Calculated properties

Crystal  Space group  Theory  Largest atomic moment [μB]  Magnetisation [T]
Ni4PdO5  R-3m  r2SCAN+U  1.66  0.00